Computed values

Q: What does r²SCAN give for monoclinic InNi₂Ge [P2₁/m, No. 11]?
A: The wavelength (dip in reflectance) is 390 nm and the reflectance (dip in reflectance) is 48 %.

Task: estimate the r2SCAN+rVV10 result for Ag2PS5 [Cm].
Answer: wavelength (dip in reflectance) 480 nm and reflectance (dip in reflectance) 17 %

Task: estimate the r²SCAN result for tetragonal AgNiCa₂N [P4/mmm, No. 123].
Answer: wavelength (dip in reflectance) 480 nm and reflectance (dip in reflectance) 41 %

Task: estimate the r²SCAN result for monoclinic Bi₂IrMg₈ [C2/m, No. 12].
Answer: wavelength (dip in reflectance) 690 nm and reflectance (dip in reflectance) 55 %